Formula  Case  Theory  Remark  Highest zone-center phonon frequency [cm-1]
CuCa$_{2}$O$_{2}$Br$_{2}$  freestanding sheet, +0.8% biaxial strain in its plane  PBEsol  without LO-TO splitting  603